We ran LDA on SnZrTe10 [Amm2, No. 38] (remark: doubtful: it includes the strain energy of another functional's geometry) and found that its ZrTe5–SnTe5 mixing energy (Cmcm endmembers as reference) is 23.48 meV atom⁻¹.